We ran r²SCAN on a neutral zirconium vacancy in AgPdZr$_2$F$_{11}$ [C2/m] (at the Zr-rich extreme) (remark: ends as Ag on Zr's site beside a vacancy of Ag) and found that its E$_{form}$ is 15.15 eV.